Pb segregated to a substitutional site at the Σ5 (210)[001] STGB in fcc Cu, 1 Pb per 0.14 nm² of GB, tension ⊥ GB, 0 K, fixed lateral cell, 30-site bicrystal, min. lateral size 3.6 Å, GB–GB distance 12 Å; r²SCAN (remark: not checked against measurements; usually a few % past an instability); ideal tensile strength (maximum normal stress) 9.1 GPa
N solute occupying an interstice in the Σ3 (111)/[1-10] symmetric tilt GB of bcc Mo, 1 N per 0.17 nm² of GB, tension ⊥ GB, 0 K, fixed lateral cell, 30-site bicrystal, min. lateral size 4.5 Å, GB–GB distance 14 Å; RPBE (remark: not checked against measurements; usually a few % past an instability); ideal tensile strength (maximum normal stress) 30.4 GPa
GaAs [F-43m], under a constant hydrostatic pressure of 4 GPa, in tension along [111], other stresses relaxed, stress and strain counted from the hydrostatic state; r²SCAN (remark: not checked against measurements); ideal tensile strength (first maximum of the true stress) 17.8 GPa; critical engineering strain εc at peak tensile stress 17.5 %
aluminium [Fm-3m, No. 225], [221] tensile deformation with full transverse and shear relaxation; r²SCAN (remark: this method missed its lab check); ideal tensile strength (first maximum of the true stress) 7.34 GPa; ideal strength to Young's modulus ratio 0.061
aluminium nitride [P63mc, No. 186], ordered C-for-N substitution (1 per 8 N sites), wurtzite structure, neutral Al8N7C cell of symmetry Cm, in tension along [0001], other stresses relaxed; r²SCAN (remark: not checked against measurements; the functionals may not fail in the same way; the cell distorts with no load, and only one orientation of that was followed; earlier instabilities weren't tested; the crystal gives way abruptly); ideal tensile strength (first maximum of the true stress) 7.93 GPa; critical engineering strain εc at peak tensile stress 3.1 %
elemental silicon [Fd-3m, No. 227], ordered Ge-for-Si substitution (1 per 16 Si sites), electrically neutral F-43m cell of Si15Ge, tensile test along [111], fully relaxed apart from the imposed strain; r²SCAN (remark: not checked against measurements; earlier instabilities weren't tested); ideal tensile strength (first maximum of the true stress) 20.9 GPa; critical engineering strain εc at peak tensile stress 17.5 %; Δσ_ideal/σ_ideal(pure host) -2.3 %
gallium mononitride [P63mc, No. 186], hexagonal wurtzite, uniaxial [2-1-10] tension superimposed on a constant hydrostatic tensile preload of 2 GPa, other stresses relaxed, stress and strain zeroed after preloading; r²SCAN (remark: not checked against measurements); ideal tensile strength (first maximum of the true stress) 38.3 GPa; critical engineering strain εc at peak tensile stress 25 %
elemental ruthenium [Fm-3m, No. 225], [100] tensile deformation with full transverse and shear relaxation; GGA-PBEsol (remark: the same calculation in r2SCAN missed its lab check; in r2SCAN an instability sets in before the peak); ideal tensile strength (first maximum of the true stress) 51.6 GPa
lithium metatantalate [R3c, No. 161], LiNbO3 structure, under uniaxial tensile stress along [2-1-10]; RPBE (remark: the same calculation in r2SCAN missed its lab check); ideal tensile strength (first maximum of the true stress) 7.56 GPa
WSi2 [I4/mmm], C11b structure, under a constant hydrostatic pressure of 4 GPa, in tension along [001], other stresses relaxed, stress and strain counted from the hydrostatic state; RPBE (remark: not checked against measurements; in r2SCAN an instability sets in before the peak); ideal tensile strength (first maximum of the true stress) 37.3 GPa; critical engineering strain εc at peak tensile stress 17.5 %
gold [Fm-3m, No. 225], [111] tensile deformation with full transverse and shear relaxation; r²SCAN (remark: this method missed its lab check; in r2SCAN an instability sets in before the peak); ideal tensile strength (first maximum of the true stress) 7.60 GPa; ideal strength to Young's modulus ratio 0.112
iridium [Fm-3m, No. 225], uniaxial tension along [111] superimposed on a constant hydrostatic tensile stress of 2 GPa, other stress components relaxed, stress and strain relative to the hydrostatic state; RPBE (remark: not checked against measurements; in r2SCAN an instability sets in before the peak); ideal tensile strength (first maximum of the true stress) 42.3 GPa; critical engineering strain εc at peak tensile stress 17.5 %
cadmium(II) telluride [F-43m, No. 216], [100] tensile deformation with full transverse and shear relaxation; GGA-PBEsol (remark: the same calculation in r2SCAN missed its lab check; in r2SCAN an instability sets in before the peak); ideal tensile strength (first maximum of the true stress) 12.0 GPa
tantalum(III) nitride [P-6m2, No. 187], WC structure, under uniaxial tensile stress along [2-1-10]; GGA-PBEsol (remark: the same calculation in r2SCAN missed its lab check); ideal tensile strength (first maximum of the true stress) 64.9 GPa
carborundum [P63mc, No. 186], 4H structure, tensile strain applied along [2-1-13], other strain components free to relax; RPBE (remark: the same calculation in r2SCAN missed its lab check); ideal tensile strength (first maximum of the true stress) 44.7 GPa
interstitial C at the Σ3 (111)[1-10] symmetric tilt grain boundary in bcc W, one C atom per 0.17 nm² of boundary, pulled along its normal at 0 K with the lateral lattice held, 30-site bicrystal 4.5 Å across at its narrowest with boundaries 14 Å apart; GGA-PBEsol (remark: not checked against measurements; a rearranged structure's, as it gave way in part first, so it may depend much on the loading steps; usually a few % past an instability); ideal tensile strength (maximum normal stress) 49.2 GPa
carbon [Fd-3m, No. 227], uniaxial tension along [100] superimposed on a constant hydrostatic pressure of 4 GPa, other stress components relaxed, stress and strain relative to the hydrostatic state; r²SCAN (remark: not checked against measurements; in r2SCAN an instability sets in before the peak); ideal tensile strength (first maximum of the true stress) 222.7 GPa; critical engineering strain εc at peak tensile stress 37.5 %